First-principles data

compound, space group, case, functional, remark, result
K2TiN2, No. 164, "(0001) in-plane biaxial strain of +2.4%, no out-of-plane cell relaxation", GGA-PBEsol, -, DOS near EF (about ±0.2 eV) 0.472 states/eV per atom; E(ε) − E(0) 11.13 meV per atom; average in-plane stress (tensile positive) 3.973 GPa
NaReF6, No. 225, -, GGA-PBEsol, "doubtful: the average over energy may be far from the value at the Fermi level itself, and can even change the other way", DOS near EF (about ±0.2 eV) 0.964 states/eV per atom
Zr2N2Te, No. 164, -, HSE06 hybrid DFT, -, DOS near EF (about ±0.2 eV) 0.072 states/eV per atom
Zr4VC3N2, R-3m, -, vdW-DF-C09, -, DOS near EF (about ±0.2 eV) 0.267 states/eV per atom
Fe2Ni, Immm, -1% biaxial strain in the (010) plane, BEEF-vdW, -, DOS near EF (about ±0.2 eV) 0.774 states/eV per atom; average Fermi velocity 3.288 10⁵ m/s; spin polarization near the Fermi level -60.03 %; maximum atom-resolved spin moment 2.544 μB
Zn3Pt2Ga4, No. 12, -, r2SCAN meta-GGA, -, DOS near EF (about ±0.2 eV) 0.288 states/eV per atom
Nb2Mo2AgCu3, P4mm, "+1.6% biaxial strain in the (001) plane, other dimensions held", r2SCAN meta-GGA, -, DOS near EF (about ±0.2 eV) 0.746 states/eV per atom; E(ε) − E(0) 8.851 meV per atom; average in-plane stress (tensile positive) 5.940 GPa
ScPd2Ga4, R-3m, +1% uniaxial strain along [11-20], r2SCAN meta-GGA, -, DOS near EF (about ±0.2 eV) 0.318 states/eV per atom; E(ε) − E(0) 0.575 meV per atom; uniaxial normal stress (compression negative) 1.102 GPa
Nb2VW3, No. 123, -, GGA-PBEsol, -, DOS near EF (about ±0.2 eV) 0.690 states/eV per atom; Hill shear modulus 76.62 GPa; E_VRH 208.8 GPa; C11 397.1 GPa; C12 180.4 GPa; C13 179.5 GPa
Ti3Cu2In3, No. 189, +1.6% biaxial strain parallel to (0001), HSE06 hybrid DFT, -, DOS near EF (about ±0.2 eV) 0.393 states/eV per atom; spin polarization near the Fermi level -76.40 %; maximum atom-resolved spin moment 0.298 μB
MgZrCd, No. 129, -, GGA-PBEsol, -, DOS near EF (about ±0.2 eV) 0.588 states/eV per atom
NiAs-type niobium monosulfide, No. 194, -, GGA-PBEsol, -, DOS near EF (about ±0.2 eV) 0.663 states/eV per atom; average Fermi velocity 5.411 10⁵ m/s
YPd5Al2, No. 139, -, HSE06 hybrid DFT, -, DOS near EF (about ±0.2 eV) 0.201 states/eV per atom
ZrNbSiGe, No. 47, -, rev-vdW-DF2, -, DOS near EF (about ±0.2 eV) 0.570 states/eV per atom; average Fermi velocity 5.313 10⁵ m/s
Ti2Cu3, No. 129, +3.6% biaxial strain parallel to (001), r2SCAN meta-GGA, -, DOS near EF (about ±0.2 eV) 0.357 states/eV per atom; spin polarization near the Fermi level -6.25 %; maximum atom-resolved spin moment 0.314 μB; E(ε) − E(0) 24.23 meV per atom; average in-plane stress (tensile positive) 7.750 GPa
Zn2GaMg, No. 51, "+2% [001] uniaxial strain, lateral dimensions fixed", GGA-PBEsol, -, DOS near EF (about ±0.2 eV) 0.319 states/eV per atom; E(ε) − E(0) 2.206 meV per atom; uniaxial normal stress (compression negative) 2.131 GPa
Nb3Ir2, No. 123, -, r2SCAN meta-GGA, -, DOS near EF (about ±0.2 eV) 0.895 states/eV per atom
TlCuO2, No. 194, -, TM, -, DOS near EF (about ±0.2 eV) 0.536 states/eV per atom
RbMgInTe2, No. 67, lattice fixed to that of RbMgAuTe2, r2SCAN meta-GGA, -, DOS near EF (about ±0.2 eV) 0.354 states/eV per atom
VCo3B2, No. 191, -, PBEsol+SOC, -, DOS near EF (about ±0.2 eV) 0.829 states/eV per atom
BaLaGe2, Cmcm, -, HSE06 hybrid DFT, -, DOS near EF (about ±0.2 eV) 0.548 states/eV per atom
Ce2Ir3PdSi4, No. 115, pressurized to 2.5 GPa, HSE06 hybrid DFT, -, DOS near EF (about ±0.2 eV) 0.438 states/eV per atom; spin polarization near the Fermi level -4.30 %; maximum atom-resolved spin moment 0.934 μB
AgZn5, No. 65, -, vdW-DF-cx, -, DOS near EF (about ±0.2 eV) 0.285 states/eV per atom
MnPd6Au2, No. 12, -, r2SCAN meta-GGA, -, DOS near EF (about ±0.2 eV) 0.749 states/eV per atom; spin polarization near the Fermi level -19.53 %; maximum atom-resolved spin moment 4.203 μB
Ba2Ag4Sn3P, No. 115, shear strain of +1.5% between the [110] and [001] directions, r2SCAN meta-GGA, -, DOS near EF (about ±0.2 eV) 0.414 states/eV per atom; E(ε) − E(0) 0.313 meV per atom; tangential stress 0.281 GPa
Ag3In2, No. 164, -, TM, -, DOS near EF (about ±0.2 eV) 0.261 states/eV per atom
KCd2Hg2As3, No. 166, -, r2SCAN-L, -, DOS near EF (about ±0.2 eV) 0.047 states/eV per atom
MgAg5P, No. 123, -, GGA-PBEsol, -, DOS near EF (about ±0.2 eV) 0.333 states/eV per atom
Ca4AgO5, I4/m, -, GGA-PBEsol, -, DOS near EF (about ±0.2 eV) 0.492 states/eV per atom
zirconium monosulfide (ZrS), No. 129, -, vdW-DF3-opt1, -, DOS near EF (about ±0.2 eV) 0.682 states/eV per atom; average Fermi velocity 4.851 10⁵ m/s
Mn2RuAuSb2, No. 115, "+3% [110] uniaxial strain, lateral dimensions fixed", DFT-LDA, -, DOS near EF (about ±0.2 eV) 0.500 states/eV per atom; spin polarization near the Fermi level 63.06 %; maximum atom-resolved spin moment 3.565 μB; E(ε) − E(0) 8.255 meV per atom; uniaxial normal stress (compression negative) 4.429 GPa
Hf3Rh2PdAl3, No. 189, -3% biaxial strain parallel to (0001), GGA-PBEsol, -, DOS near EF (about ±0.2 eV) 0.498 states/eV per atom; average in-plane stress (tensile positive) -4.402 GPa